First-principles data

Within DFT (r2SCAN), magnesium hexafluorostannate (R-3) is found to have a ratio of bulk to shear moduli (K/G) of 0.71, a compressional wave velocity of 3.98 km/s, a transverse wave speed cT of 2.78 km/s, an average sound velocity of 3.02 km/s, a ΘD of 379 K and a minimum lattice thermal conductivity κ_min of 0.94 W/(m K).
InAu3Sc4 (R-3m) was studied in DFT (r2SCAN) (remark: metallic, and in good metals electrons carry most of the heat), where its ratio of bulk to shear moduli (K/G) equals 2.95, its compressional wave velocity equals 4.04 km/s, its transverse wave speed cT equals 1.95 km/s, its average sound velocity equals 2.20 km/s, its ΘD equals 241 K and its minimum lattice thermal conductivity κ_min equals 0.60 W/(m K).